Computed values

We ran r2SCAN+rVV10//rev-vdW-DF2 on the reaction CoCp(CO)2* → Co(cyclo[CCHCHCHCH])(CO)2* + H* on Si-terminated CoSi2(111) precovered with 1.3 Co(Cp) per nm² (lateral cell area: 1.49 nm²) (remark: the same calculation in rev-vdW-DF2 missed its lab check on clean surfaces' barriers; the clean surface's cell may differ in width; it binds differently on the clean surface) and found that its ΔEa,app (covered − clean), with gas-phase reference states is 0.29 eV.
When La on Mg's site in MgAl2O4 spinel [Fd-3m] (with the pure elements as reservoirs) is calculated with r2SCAN with HSE06 band edges (remark: not checked against measurements), the energy of defect formation with the Fermi level at the gap centre is 0.88 eV and the stable charge state q at midgap EF is 1 e.
When HfI4 adsorbed on Ru(0001) precovered with 1 ML H in fcc hollows (associative (non-dissociative) adsorption at 0.99 nm⁻²) is calculated with r2SCAN+rVV10, the net QTAIM charge of the adsorbate is 0.03 e and the adsorption-induced work function change is -0.12 eV.
We ran r2SCAN+rVV10 on Y:Hf0.5Zr0.5O2 in the antipolar Pbca phase, 6.25 cation% Y, with compensating V_O on 1.56% of O sites (in-plane cell vectors of the polar phase's (001) plane scaled by -1% biaxial strain, own orientation of lowest energy, one special quasi-random Hf15Zr15Y2O63 cell) and found that its cell volume normalised by the number of cation sites is 33.35 Å3 and its mean in-plane stress (tensile positive) is -3.1 GPa.
When the gas-phase protolysis ScCp3 + HI → ScCp2I + CpH is calculated with PW6B95-D3(BJ)//ωB97X-D3(BJ) (remark: the same calculation in ωB97M-V missed its lab check on activation energies), the 298 K activation enthalpy for the singlet channel measured from the separated-reactant asymptote is 5.8 kJ mol⁻¹.
We ran HSE06 on r2SCAN geometries on an In atom (bonded to 5 O; 2.97 Å from the defect) at an O vacancy holding one H (charge -1; as H on metal; the missing O was bonded to 2 In and 2 Ga; nearest metals Ga at 2.1 Å, In at 2.4 Å, Ga at 2.4 Å, In at 2.8 Å and In at 3.2 Å) in amorphous InGaZnO4 cooled from the melt at 270 K/ps (remark: such values missed their lab check, which had only other elements; a learned potential made the glass; it may ionize in a larger cell; metals trap two of the electrons, and in HSE06 such forms are almost never as stable as charge +1; includes a lasting rearrangement of the glass) and found that its quadrupole coupling constant C_Q of ¹¹⁵In is 236 MHz.
We ran ωB97M-V//ωB97X-D3(BJ) on gaseous SeO2Br2 (name: dibromodioxoselenium) (remark: not checked against measurements; unsure, as CCSD(T) disagrees) and found that its vertical detachment energy of the anion is 4.79 eV.
When a Sc_{i} center in c-Si (charge +2, spin 1/2, about C3v symmetry, nucleus: Si with 4 Si at 2.35 to 2.47 Å and 1 Sc at 2.77 Å, 2.77 Å from the atom with the most spin, mean of 3 alike) is calculated with HSE (remark: the isotropic part lacks core polarization), the ²⁹Si principal hyperfine coupling constant (smallest in magnitude) is 4.59 MHz, the ²⁹Si A-tensor principal component of second-largest magnitude is 7.10 MHz and the largest-magnitude principal value of the ²⁹Si hyperfine tensor is 8.62 MHz.
When gaseous Ru(CO)4⁺ (doublet, cation of: tetracarbonylruthenium) is calculated with ωB97X-D3(BJ), the ZPE is 0.910 eV.
We ran r2SCAN+rVV10 on Lu-substituted wurtzite GaN (50% cation-site substitution) (fully relaxed, single Ga24Lu24N48 SQS) and found that its cell volume normalised by the number of cation sites is 27.21 Å3, its ratio of the c to the a lattice parameter is 1.502 and its average internal cell parameter u, in units of c is 0.4002.
We ran r2SCAN on r2SCAN+rVV10 geometries on a Br atom (bonded to H, and to 2 Mo of the surface) of intact adsorbed HBr on bare Mo(110) surface (areal coverage of 0.89 per square nanometer) (remark: at best metastable, as a reacted form is lower) and found that its ground-state partial charge on Br from Bader analysis is -0.21 e, its Bader charge on Br in the core-hole state, including the charge of the hole is 0.08 e and its change in adsorbate Bader electron population from the ground state to the core-hole state (overestimates electron transfer) is 0.78.
When a Cr_{Hf} center in monoclinic HfO2 is calculated with DD-RSH-CAM (remark: this method missed its lab check on levels), the ZPL position for hole capture by a center of charge -2 is 5.08 eV, the Franck–Condon shift for hole capture at charge -2 is 2.28 eV, the ⟨ħω⟩ (h⁺ capture, initial q = -2) is 49 meV, the lower bound to the Huang-Rhys S factor for hole capture at a centre in charge state -2 is 46.6, the classical barrier for nonradiative hole capture in charge state -2 is 0.86 eV and the PL peak position for radiative hole capture by the -2 charge state is 2.81 eV.
When the gas-phase ion-pair formation e⁻ + GeHMeCl2 → GeHMeCl⁺ + Cl⁻ + e⁻ is calculated with B2GP-PLYP-D3(BJ)//ωB97X-D3(BJ) (remark: not checked against measurements), the thermochemical threshold Eth(0 K) is 8.03 eV.
We ran GGA-PBEsol on the bcc W Σ3[1-10](11 11 -4)/(1 1 16) ATGB (remark: not checked against measurements) and found that its work of separation is 6.35 J/m2.
We ran rev-vdW-DF2 on a parallel bilayer of BN in Ab Ab stacking (anion sites in capitals, lowest plane first, at a biaxial strain of -2%) (remark: not checked against measurements; sensitive to the choice of valence shells) and found that its energy relative to Ab Bc stacking is 24.20 meV per unit cell and its interlayer distance between facing atomic planes is 3.541 Å.
We ran r2SCAN+rVV10 on a parallel bilayer of MoS2 sliding from AbA BcB to AbA CaC stacking (at +1% biaxial strain, sites lettered from the bottom, anions in capitals) (remark: not checked against measurements) and found that its ideal interlayer shear strength is 465 MPa, its monolayer C11^2D is 134.5 N/m and its monolayer C12^2D is 33.9 N/m.
When a Pt_{Ga} center in zinc blende GaAs [F-43m, #216] (in the q = -1 charge state) is calculated with r²SCAN (remark: rough, as its electronic state depends on the k-points; sensitive to a small gap between the defect's levels), the smallest eigenvalue of the on-site force-constant matrix of Pt is 7.4 eV/Å², the intermediate principal on-site spring constant k_mid of platinum is 12.6 eV/Å² and the on-site force constant of Pt along the stiffest direction is 12.9 eV/Å².
When a C_{i} center in polar orthorhombic ZrO2 is calculated with DD-RSH-CAM, the nearest-neighbour C–O distance, charge state +4 is 1.25 Å, the nearest-neighbour C–O distance, charge state +2 is 1.28 Å, the nearest-neighbour C–O distance, charge state 0 is 1.27 Å and the nearest-neighbour C–O distance, charge state -2 is 1.36 Å.
When the ligand transfer F* + BCl3 → Cl* + BFCl2, which hands Cl to a top Si atom (originally bonded to 3 O and 1 F) on amorphous SiO2 with 4.1 F per nm² (1.45 nm² cell) is calculated with r2SCAN+rVV10 (remark: one patch of a glass that a learned potential made), the length of the Cl–Si bond formed in the reaction, in the product geometry is 2.01 Å.
We ran ωB97M(2)//PBE0-D3(BJ) on the gas-phase reaction TaCl4(OMe) → TaCl3(OMe) + Cl and found that its bond dissociation enthalpy at 298 K is 382.3 kJ mol⁻¹.
We ran a collision-limit estimate on PBE0-D3(BJ) with Lindemann falloff on the gas-phase reaction AlH3 → AlH2 + H (remark: not checked against measurements) and found that its upper bound on the rate constant as log10(k/s⁻¹), 300 °C, 100 Pa N2 is -18.6.
We ran optB88-vdW//rev-vdW-DF2 on atomic ruthenium adsorbed on Al-terminated RuAl(100) (remark: the same calculation in rev-vdW-DF2 missed its lab check) and found that its formation energy with respect to Ru(s) is 1.37 eV.
We ran r2SCAN with HSE06 band edges on a Ta_{Hf} center in tetragonal HfSiO4 [I41/amd, #141] (remark: spin-orbit coupling matters here, and is left out; less sure for a partly filled d or f shell; the host's gap may be too narrow; this method missed its lab check) and found that its charge-state transition level (0/+) referenced to the VBM is 4.81 eV, its charge-state transition level (0/+) under the CBM is 2.43 eV, its charge-state transition level (−/0) referenced to the VBM is 6.33 eV and its charge-state transition level (−/0) under the CBM is 0.92 eV.
We ran rev-vdW-DF2 on the band of the O-H stretch of hydrogen-bonded OH bonded to two Al and Hf (one mode per cell) at the reacting site after the step O-H* + Hf(OMe)4 → O-Hf(OMe)3* + MeOH on hydroxylated α-Al2O3(0001), with 15.3 bridging OH per nm² (1.4 nm² cell) (remark: such values missed their lab check in r2SCAN+rVV10; the product may have lower forms) and found that its harmonic vibrational frequency is 3478 1/cm.